Compound; Space group; System; Theory; Remark; Result
BaPbTi2O6; P4/mmm; -; GGA-PBEsol; doubtful; mean electron mass 0.62 m_e
GeSnS2Se2; -; sheet, +2.4% uniaxial strain along a shortest lattice vector, other dimensions held; r²SCAN; -; "mean distance to the nearest neighbour 2.503 Å; height between the outermost atoms 3.083 Å; shortest distance from S to its first shell of neighbours 2.401 Å; longest distance from S to its first shell of neighbours 2.593 Å"
trigonal GaB3N2As2; P3m1; -; rev-vdW-DF2; -; energy of formation 0.44 eV/atom
tetragonal Sr2TiZrO6; P4/mmm; using the Sr2HfZrO6 cell parameters; r²SCAN; -; theoretical smallest direct gap 2.438 eV
orthorhombic SnSiSe4; Fmm2; -; MACE-MPA-0 (machine-learned potential); -; volume 33.9 Å³/atom
orthorhombic NbTi3Si2Ge2; Pmmm; under uniaxial strain of +1.5% in the [010] direction; GGA-PBEsol; -; volume 15.3 Å³/atom
rhombohedral Co2Ni2Cu; R-3m; ε_biax = -1.5% in the (0001) plane; EAM (force field); -; "energy relative to the unstrained cell 6.016 meV/atom; mean in-plane stress, positive in tension -5.979 GPa"
tetragonal ZnGeO2; P4/nmm; -; GGA-PBE; -; density of states within about 0.2 eV of the Fermi level 0.143 states/eV per atom
monoclinic W3Mo; P2/m; under uniaxial strain of +0.75% in the [100] direction; GGA-PBEsol; -; "density of states within about 0.2 eV of the Fermi level 0.492 states/eV per atom; uniaxial stress, positive in tension 2.731 GPa"
rhombohedral CaB2PtO6; R-3; -; PET-OMat-S (machine-learned potential); -; bulk modulus 120 GPa
orthorhombic Sc2AlGaN4; Pmmm; -; GGA-PBEsol; -; bulk modulus 218 GPa
tetragonal InAlP2; P-4m2; ε_biax = -0.5% in the (001) plane; GGA-PBE; without LO-TO splitting; top optical phonon 402 cm-1